Calculated properties

Formula  Space group  Method  Result
In3GaP4  Cm  PBEsol  lowest optical phonon at the zone centre (negative if imaginary) 53.85 cm⁻¹
CoPtB2  #38  PBEsol  volume 9.2 Å³ per atom